At the LDA on r2SCAN+rVV10 geometries level, a freestanding (-111)-oriented monoclinic ZrO2 (P21/c) thin film with a thickness of 6 cation layers (clean film with 2 Nd on the Zr sublattice and 1 O vacancy per cell (A = 44 Å²), Nd in the cation layer nearest the vacuum) (remark: not checked against measurements) shows a solution energy (taking up hexagonal Nd2O3 and giving off monoclinic ZrO2) of -0.525 eV per Nd and a change on doping in the vacuum-level step (face near the dopants minus far face) of -1.25 eV.